Within HSE06, a Sc₅S₂(001) slab (C2/c) (film 12.4 angstroms in thickness) is found to have a calculated bandgap of 0.0 eV. a Pt₅Al(10-10) slab (P-62m) (film 16.6 angstroms in thickness) was studied in HSE06, where its calculated bandgap equals 0.0 eV.